Na₂CaGeCl₆ (space group R3), I_Cl (site 1 of 2), substitution level 1/24
functional: HSE06 hybrid DFT
calculated largest eigenvalue gap in the neighborhood of the Fermi level: 4.700 eV
calculated energy gap between occupied and unoccupied states: 4.700 eV

MoN (space group P3m1), La substituting for Mo, 1 in 18
functional: HSE06 hybrid DFT
remark: doubtful: the cell isn't fully relaxed
ΔE_sub: 0.7 eV

Ga₃N₂P (space group I-4m2), V_Ga (q = 0) (next to 4 N), 30-atom supercell, referenced to the pure elements
functional: PBEsol+D3
remark: doubtful: it includes the strain energy of another functional's geometry
ΔE_f: 5.1 eV

MgYAuCu, (110)-cut slab, t ≈ 7 Å, outermost Au atoms replaced with Pd
functional: r2SCAN meta-GGA
calculated energy gap: 0.0 eV